| crystal | space group | functional | remark | result |
|---|---|---|---|---|
| beryllium-doped GaSb with a dopant concentration of 10^18.83 cm⁻³, grown at 400 °C and anion share 0.6 | - | Our DFT code (r²SCAN) | - | log10 of the holes per cm³ 18.83; acceptor level 0.00997 eV; supersaturation -0.431 eV |
| SnS with 50% SnSe, doped with 10^19.5 cm⁻³ Na, grown at 700 °C with anion share 0.85 | - | VASP (PBEsol with hybrid band edges) | - | log10 of the holes per cm³ 19.76; acceptor level 0.00151 eV; log10 of the compensating charge per cm³ 15.43; supersaturation -0.375 eV |
| InP with 1×10¹³ cm⁻³ Ge at +0.45% strain | - | VASP (r²SCAN) | the next with an even envelope | splitting to the next level 21.6 meV |
| WS2, doped with 10^20.5 cm⁻³ Ta, grown at 1100 °C with anion share 0.8 | - | VASP (PBEsol) | an upper limit | log10 of the compensating charge per cm³ 12 |
| BaGaSnH | P3m1, #156 | r²SCAN | - | magnetic moment 0.00 μB per atom |
| Mg₂SnSe₄ | I4̄, #82 | HSE06+D3 | - | calculated band gap 2.43 eV |
| yttrium metaborate | Ibam, #72 | r²SCAN | - | magnetic moment 0.00 μB per atom |
| Y₄CuSe₃ | I4/mmm, #139 | r²SCAN+rVV10 | - | formation energy -1.58 eV per atom |
| Si: the Si(001) surface with 2 P and 4 H added, structure 0c4691 | - | r²SCAN | - | energy from the start -4.47 eV |
| system with formula CH₂Br₂ | - | VASP (PBE-MBD) | - | lattice energy 41.0 kJ/mol; molar volume 59.5 cm³/mol |
| Ag₂GeTe₃ | Imm2, #44 | r²SCAN+rVV10 | - | volume 30.8 Å³ per atom |
| Eu₂BiO₂ | I4/mmm, #139 | r²SCAN | the magnetic order is undecided | largest atomic moment 6.15 μB; magnetisation 1.29 T; size of the spin polarisation at Fermi level 89 %; lead of parallel spins over the best other order 0.0 meV per magnetic atom |